Crystal; Symmetry; Theory; Result
Hf3ScGe4Sb4; Fmm2; DFT (r2SCAN); volume 21 Å³/atom
Ba1 Ir1 K2 O4; I-4m2, No. 119; M06-SX; largest spin moment on one atom 1.839 μB